Simulation summary

Formula, System, Theory, Remark, "Minimum removal energy over the sites sampled, any ligands coming from the surface [eV]"
"Si(111), with one Cl on each top Si atom, after adsorbing 6.9 Cl per nm²", "removal of one surface atom as SiCl4(g), 1.15 nm² cell", HSE06//r2SCAN+rVV10, "not checked against measurements; a rebuilt layer, which a real surface needn't reach; an upper bound", 0.32